Simulation summary

## Ge₃Si₁₃ in Cm, monoclinic, +1.6% (001) biaxial strain
HSE06@PBE results
theoretical band gap: 0.92 eV

## GeSi₂N₄ in Pm, monoclinic
HSE06@PBE results
theoretical band gap: 5.24 eV

## Ni₂PdSn in Fm3̄m, cubic
optB88-vdW results
theoretical band gap: 0.00 eV

## ScGaN2 in P3m1
DFT (PBEsol) results
theoretical band gap: 2.15 eV

## La2GeSiO7 in Cm
hybrid DFT (HSE06) results
theoretical band gap: 5.97 eV

## TiPd4AuZn2 in R-3m
DFT (PBE) results
theoretical band gap: 0.00 eV

## CuAu-ordered InGaP2 in P-4m2
HSE06@PBE results
theoretical band gap: 1.75 eV
measured: In0.5Ga0.5P (alloy): band gap 1.99 eV (13 K, direct)

## titania in P3₁21, trigonal, -0.5% [0001] uniaxial strain
DFT (PBE) results
theoretical band gap: 3.37 eV
measured: unstrained TiO2 (phase not stated): band gap 3.0 eV (298 K)

## cubic hafnium dioxide
GW (G0W0@PBE) results
theoretical band gap: 5.16 eV
measured: HfO2 (phase not stated): band gap 5.65 eV (indirect)

## Si₃H in P3̄m1, trigonal
PBEsol0 results
theoretical band gap: 2.22 eV

## Nb2WCN2 in P3m1, -1.6% uniaxial strain along [0001]
DFT (PBEsol) results
theoretical band gap: 0.00 eV

## Sr2VNbO6 in P4/mmm
LAK results
theoretical band gap: 0.00 eV

## Y₃Sc₂InAs₆ in P3m1, trigonal
hybrid DFT (HSE06) results
theoretical band gap: 0.00 eV

## YAlGa₂N₄ in I4̄, tetragonal
PBE0@PBE results
theoretical band gap: 3.88 eV

## BaZr3O6 in P4/mmm
DFT (PBEsol) results
theoretical band gap: 0.00 eV

## zinc silicon nitride in P3m1, trigonal
B3LYP results
theoretical band gap: 2.48 eV